Calculated properties

Calculations on oxygen substituting for nitrogen complexed with hafnium substituting for aluminum (O_{N}–Hf_{Al}) in aluminum nitride (AlN) (charge +1, spin 1/2, about C1 symmetry, nucleus: Al with 4 N at 1.88 to 1.90 Å, 5.28 Å from the atom with the most spin) with HSE06 yield a ²⁷Al quadrupolar coupling constant of -1.78 MHz, an EFG asymmetry parameter η of 0.84, a ∫(ρ↑ − ρ↓) dV over the atom's Voronoi cell of 0.010 electrons, a net s-electron spin within the atom's projector augmented-wave sphere of 0.003 electrons, a p-orbital spin population in the atom's PAW sphere of 0.003 electrons and a Nd↑ − Nd↓ in the atom's PAW sphere of 0.001 electrons.